[HISS] monoclinic HfO2 (P21/c), interstitial Co, net spin 2 μB at charge +3 and 1 μB at charge +2 (remark: the host also self-traps holes; such barriers missed their lab check, and real ones can be far lower): classical h⁺ capture barrier (CCD curve crossing, q_initial = +2) = 0.04 eV, ΔE_b for h⁺ capture (Marcus), initial charge state +2 = 0.04 eV